Q: What does r²SCAN give for K2Sr(SO4)2 [R-3m]?
A: The calculated least direct gap is 6.84 eV.

Q: What does r²SCAN give for barium copper oxide (BaCu2O2) [#141]?
A: The bulk modulus is 76 GPa.

Q: What does r²SCAN+rVV10 give for calcium lead sulfide (Ca3PbS4) [#166]?
A: The mean energy of the longitudinal polar phonons is 32 meV and the static permittivity behind the polarons is 17.6.

Task: estimate the r²SCAN result for CaNiGa4 [Cmcm].
Answer: formation energy -0.45 eV per atom

Task: estimate the Boltzmann equation in r²SCAN+U result for holmium nickel manganese oxide (Ho2NiMnO6) [#14] (remark: without scattering by spins).
Answer: ratio of the best direction's lattice thermal conductivity to the worst's at 300 K by the Boltzmann equation in r2SCAN+U 1.11, lattice thermal conductivity in its worst direction at 300 K by the Boltzmann equation in r2SCAN+U 6.75 W/(m K) and mean lattice thermal conductivity in r2SCAN+U at 300 K 7.13 W/(m K)

Task: estimate the r²SCAN+U result for Li-aegirine (LiFeSi2O6) [#15].
Answer: formation energy -2.68 eV per atom

Task: estimate the Meep, on r²SCAN with the gap of HSE06 result for Cs3Mo2O7Br [#194].
Answer: efficiency of a flat lens's zone at 532 nm 19.2 %

Q: What does r²SCAN, at 300 K with vibrations give for strontium vanadium oxide (SrV2O5) [#59]?
A: The volume at 300 K with vibrations by r2SCAN is 13.46 Å³ per atom.

Q: What does HSE06 give for Cu2ZnSiTe2Se2 [P1]?
A: The calculated least direct gap is 1.65 eV and the calculated band gap with spin-orbit coupling is 1.53 eV.

Q: What does r²SCAN give for mercury beryllium telluride (Hg3BeTe4) [#215]?
A: The formation energy is -0.23 eV per atom.

Task: estimate the r²SCAN, from the optical spectrum result for La11Ru4Cd9 intermetallic [#65].
Answer: plasma energy of the free electrons 2.24 eV

Task: estimate the HSE06 result for Ba4SiP4 [#218].
Answer: formation energy -1.13 eV per atom